{"compound": "Ti6BiSb", "space_group": "R-3", "method": "DFT-PBE", "formation energy from the elements [eV per atom]": -0.2}
{"compound": "KPd2O3", "space_group": "R-3m", "method": "DFT-r2SCAN", "formation energy from the elements [eV per atom]": -0.9}